Computed values

Crystal; Space group; Method; Volume per atom [Å³/atom]
Ba2ZnO2BrCl; Cm; DFT-r2SCAN; 24.2